With LAK on r2SCAN geometries, we obtain for a Ga atom (bonded to 5 O at 1.88 to 2.11 Å) in amorphous In-Ga oxide (In:Ga = 1:5) (defect-free, quenched sample 4) (remark: such values missed their lab check; a learned potential made the glass) a C_Q (e²qQ/h) of ⁷¹Ga of -11.6 MHz. With HSE06 on r2SCAN geometries, we obtain for a Ga atom (neighbours O at 1.80, 1.82, 1.88 and 1.95 Å; nearest metal In at 2.98 Å; 2.46 Å from the defect) at interstitial H (charge +1; as a hydroxyl; nearest metals Ga at 2.5 Å, In at 2.6 Å, In at 2.7 Å, In at 2.8 Å and In at 2.8 Å) in In-Ga-Zn oxide (amorphous, 3:2:1 metal atomic ratio) (remark: such values missed their lab check; a learned potential made the glass; the sign means little, as η is near 1) a C_Q (e²qQ/h) of ⁷¹Ga of 24.7 MHz and an electric-field-gradient (EFG) asymmetry η of 0.95. Calculations on a Ga atom (bonded to 4 O at 1.77 to 1.88 Å) in amorphous Ga-Zn-O with Ga:Zn = 5:1 (pristine, quenched model 3) with LAK on r2SCAN geometries (remark: such values missed their lab check; a learned potential made the glass) yield a C_Q (e²qQ/h) of ⁷¹Ga of -25.1 MHz. With r²SCAN, we obtain for a Ga atom (bonded to 4 O; 2.92 Å from the defect) at an O vacancy with one H 2.4 Å away (charge -1; as H on metal; the missing O was bonded to 1 Ga and 2 Zn; the metals nearest to the vacant site are Ga at 1.4 Å, Zn at 1.6 Å, Zn at 1.7 Å, Ga at 3.3 Å and Ga at 3.4 Å) in amorphous Ga-Zn-O with Ga:Zn = 1:1 (remark: such values missed their lab check; a learned potential made the glass; metals trap two of the electrons) a C_Q (e²qQ/h) of ⁷¹Ga of -15.1 MHz and an electric-field-gradient (EFG) asymmetry η of 0.31. Calculations on a Ga atom (bonded to 4 O; to 5 O without the defect; 2.02 Å from the defect) at an O vacancy (charge +2; the missing O was bonded to 1 In and 2 Ga; nearest metals Ga at 2.0 Å, Ga at 2.3 Å, In at 2.5 Å, Ga at 2.9 Å and Ga at 3.1 Å) in amorphous In-Ga-O with In:Ga = 1:2 with r²SCAN (remark: such values missed their lab check; a learned potential made the glass) yield a C_Q (e²qQ/h) of ⁷¹Ga of 15.8 MHz and an electric-field-gradient (EFG) asymmetry η of 0.50. With r2SCAN with semicore states, we obtain for a Ga atom (bonded to 4 O at 1.83 to 2.01 Å) in In-Ga-Zn oxide (amorphous, 1:4:1 metal atomic ratio) (pristine, quenched model 7) (remark: such values missed their lab check; a learned potential made the glass; the sign means little, as η is near 1) a C_Q (e²qQ/h) of ⁷¹Ga of 28.1 MHz. With HSE06 on r2SCAN geometries, we obtain for a Ga atom (bonded to 4 O; 3.80 Å from the defect) at interstitial H (charge -1; as H on metal; nearest metals Zn at 1.6 Å, Ga at 1.9 Å, Ga at 2.9 Å, Ga at 2.9 Å and Ga at 3.0 Å) in amorphous Ga-Zn oxide (Ga:Zn = 2:1) (remark: such values missed their lab check; a learned potential made the glass; usually not the lowest form at this charge) a C_Q (e²qQ/h) of ⁷¹Ga of 18.4 MHz. Calculations on a Ga atom (bonded to 5 O; 3.75 Å from the defect) at an O vacancy (charge 0; the missing O was bonded to 4 Zn; nearest metals Zn at 1.4 Å, Zn at 1.4 Å, Zn at 1.7 Å, Zn at 3.1 Å and Zn at 3.4 Å) in amorphous Ga-Zn-O with Ga:Zn = 1:2 with LAK on r2SCAN geometries (remark: such values missed their lab check; a learned potential made the glass) yield a C_Q (e²qQ/h) of ⁷¹Ga of 21.9 MHz. Calculations on a Ga atom (bonded to 4 O; 1.68 Å from the defect) at an O vacancy (charge +2; the missing O was bonded to 2 Ga and 1 Zn; nearest metals Ga at 1.7 Å, Ga at 2.3 Å, Zn at 2.5 Å, Ga at 3.4 Å and Zn at 3.7 Å) in In-Ga-Zn oxide (amorphous, 2:3:1 metal atomic ratio) with r²SCAN (remark: such values missed their lab check; a learned potential made the glass; includes a lasting rearrangement of the glass) yield a C_Q (e²qQ/h) of ⁷¹Ga of 14.5 MHz and an electric-field-gradient (EFG) asymmetry η of 0.74. Calculations on a Ga atom (with a share of the trapped electrons; neighbours O at 1.85, 1.88 and 1.90 Å; nearest metal Zn at 2.38 Å; 2.46 Å from the defect) at an O vacancy holding one H (charge -1; as H on metal; the missing O was bonded to 2 Ga and 1 Zn; nearest metals Ga at 1.7 Å, Zn at 1.9 Å, Ga at 2.5 Å, Zn at 3.2 Å and Ga at 3.3 Å) in In-Ga-Zn oxide (amorphous, 1:3:6 metal atomic ratio) with HSE06 on r2SCAN geometries (remark: such values missed their lab check; a learned potential made the glass; it may ionize in a larger cell; metals trap two of the electrons, and in HSE06 such forms are almost never as stable as charge +1) yield a C_Q (e²qQ/h) of ⁷¹Ga of 12.3 MHz and an electric-field-gradient (EFG) asymmetry η of 0.75. With LAK on r2SCAN geometries, we obtain for a Ga atom (bonded to 4 O at 1.81 to 1.88 Å) in In-Ga-Zn oxide (amorphous, 2:1:3 metal atomic ratio) (pristine, quenched model 4) (remark: such values missed their lab check; a learned potential made the glass) a C_Q (e²qQ/h) of ⁷¹Ga of 16.8 MHz. With HSE06 on r2SCAN geometries, we obtain for a Ga atom (neighbours O at 1.81, 1.85, 1.91 and 1.92 Å; nearest metal Ga at 2.91 Å; 3.85 Å from the defect) at an O vacancy (charge +2; the missing O was bonded to 3 Ga; nearest metals Ga at 1.9 Å, Ga at 2.4 Å, Ga at 2.7 Å, Ga at 3.0 Å and Ga at 3.2 Å) in amorphous-phase Ga2O3 (remark: such values missed their lab check; a learned potential made the glass) a C_Q (e²qQ/h) of ⁷¹Ga of 27.5 MHz and an electric-field-gradient (EFG) asymmetry η of 0.57.